formula  symmetry  case  method  result
sphalerite ZnSe  -  -2% equibiaxial strain in (111)  PBEsol  softest optical mode frequency at q = 0 (negative if unstable) 217.6 cm⁻¹
hexagonal Al2CuIr  P-6m2, hexagonal  with the lattice vectors of AgCuAl2  LDA  softest optical mode frequency at q = 0 (negative if unstable) 66.28 cm⁻¹
tetragonal ScInN2  P-4m2, tetragonal  -  PBEsol  softest optical mode frequency at q = 0 (negative if unstable) 159.6 cm⁻¹; mean electronic dielectric constant ε_∞ 6.874; polarization-averaged long-wavelength refractive index 2.622
cubic In2Na  Fd-3m, cubic  -  revPBE+D3(BJ)  softest optical mode frequency at q = 0 (negative if unstable) 12.87 cm⁻¹